First-principles data

1. Al4AsInSb4 (R3m, No. 160): DFT (PBEsol) volume 28.9 Å³/atom
2. RuNi3 (I4/mmm): AM05 volume 11.0 Å³/atom
3. Si3Sn2 (Cm, No. 8): DFT (PBEsol) volume 25.0 Å³/atom
4. GePb2Si9 (P3m1, No. 156): OFR2 volume 22.8 Å³/atom
5. OsV5 (Cmmm, No. 65): optPBE-vdW volume 13.5 Å³/atom
6. CuRhTa2 (P4/mmm, No. 123): DFT-LDA volume 14.6 Å³/atom
7. Al2As2InN (Cm, No. 8): DFT (PBEsol) volume 19.2 Å³/atom
8. hcp argon (P63/mmc, No. 194): rVV10 volume 33.7 Å³/atom
9. Hf2RuAu (Fm-3m): r2SCAN+D3(BJ)+SOC volume 17.9 Å³/atom
10. KZrO3 (C2/m): DFT (PBEsol) volume 14.3 Å³/atom
11. LaRu (P63/mmc, No. 194): HSEsol volume 24.7 Å³/atom
12. Ag2LaSi2Sr (P-3m1, No. 164): HISS+SOC volume 24.4 Å³/atom
13. MgNZr3 (Pmmm, No. 47), under 12 GPa pressure: MACE-MPA-0 (machine-learned potential) volume 17.3 Å³/atom
14. Al4As4GaInP2 (Cm, No. 8): HISS+SOC volume 22.6 Å³/atom
15. InO3Sr (Pm-3m, No. 221): DFT-LDA volume 13.6 Å³/atom
16. V3Se (Pm-3n): MS-PBEl volume 13.0 Å³/atom